{"compound": "WTiB2", "space_group": "Pmc21", "method": "r2SCAN meta-GGA", "ρ_calc [g/cm3]": 10.26, "E_compound − E_competing phases [meV atom⁻¹]": 17, "cohesive energy Ec [eV per atom]": 7.08, "N(EF) [per eV per atom]": 0.16}